* Ho (10-10) grown on AlN (11-20), lattice match 4: r2SCAN+rVV10 shortest nearest-neighbour distance across the interface 2.29 angstrom, interface dipole barrier -0.00862 eV
* NaCl (100)/Ba2MgWO6 (100): r2SCAN+rVV10 with HSE06 band edges hole barrier from NaCl into Ba2MgWO6 0.00820 eV, electron barrier from Ba2MgWO6 into NaCl 2.40 eV
* ZrSi (010) grown on cubic ZnS (110), lattice match 2: r2SCAN+rVV10 (remark: this method failed a lab check: work of separation) W_sep 0.772 J/m2
* LiTa3O8 (110) grown on RbDyO2 (10-14): r2SCAN+rVV10 W_sep 0.697 J/m2, shortest nearest-neighbour distance across the interface 1.82 angstrom, interface dipole barrier 0.272 eV
* PbF2 (111) grown on MgB9N (10-11): r2SCAN+rVV10 W_sep 1.50 J/m2, shortest nearest-neighbour distance across the interface 1.43 angstrom, interface dipole barrier -0.697 eV
* P63mc GaN(10-10) on 6H SiC(0001)B: r2SCAN+rVV10 W_sep 3.13 J/m2, shortest nearest-neighbour distance across the interface 1.59 angstrom
* Re (0001) in contact with LaInO3 (001) (orthorhombic perovskite structure): r2SCAN+rVV10 (remark: this method failed a lab check: a work of adhesion's change between two substrates) W_sep 2.24 J/m2, work of adhesion W_ad (at most 2γ_metal) 2.24 J/m2, equilibrium contact angle 108 degrees
* WS2 (0001) grown on rhombohedral Al2O3 (0001): r2SCAN+rVV10 W_sep 0.463 J/m2, shortest nearest-neighbour distance across the interface 2.84 angstrom, interface dipole barrier -0.603 eV